Simulation summary

crystal  system  method  remark  result
pristine Ti(0001)  ordered monolayer of the amine C4H11N (R-NH2 → RNH2*, R = butyl)  BEEF-vdW on rev-vdW-DF2 geometries  not checked against measurements; r2SCAN+rVV10's magnetism here may be an artefact; a small difference, which magnifies errors; at one density or more, without spin, though the layer may be magnetic  differential reaction energy per molecule from 3.85 to 4.49 molecules/nm² (negative = favorable) -1.4 eV; differential reaction energy per molecule from 4.49 to 5.39 molecules/nm² (negative = favorable) -0.1 eV
first-order saddle point on the gas-phase protolysis pathway from Ir(CH$_{3}$O)$_{2}$F$_{4}$ + CH$_{3}$OH to Ir(CH$_{3}$O)$_{3}$F$_{3}$ + HF  quartet spin surface  ωB97X-D3(BJ)  -  r_Ir–F (breaking bond) 2.80 Å; MBO(Ir–F) for the breaking bond 0.15; r_H–O (breaking bond) 1.75 Å; MBO(H–O) for the breaking bond 0.04; incipient Ir–O bond distance 2.83 Å; Mayer bond order of the forming Ir-O bond 0.09
amorphous Ta$_{2}$O$_{5}$ bearing 4.7 OH groups per square nanometer  N atom (in C9H24N3Zr; bonded to 2 C and Zr; N-C 1.45 to 1.46 Å, N-Zr 2.07 Å) of the adsorbed product of the step O-H* + Zr(NEtMe)4 → O-Zr(NEtMe)3* + HNEtMe, surface coverage 0.79 nm⁻²  r2SCAN ΔSCF on r2SCAN+rVV10 geometries  its lab check passed, but had no case like this; one small patch, and a learned potential made the glass; the surface is metastable, as it has a lower form; the product may have lower forms  E$_{B}$(N 1s) (adsorbate-free surface E$_{vac}$ = 0, calibrated to one experimental line) 401.97 eV
N_O near the interface of the SiO$_{2}$-capped polar faces of Al$_{0.25}$Ga$_{0.75}$N  2.5 Å into the amorphous SiO2 from interface 2, the N face, (000-1), of Al0.25Ga0.75N against SiO2, at a site bonded to 2 Si, Fermi level at the VBM of Al0.25Ga0.75N, against N2 molecules and O2 molecules  HSE  one site in one model; includes a wider rearrangement of the stack; not checked against measurements  defect formation energy in charge state +3 2.29 eV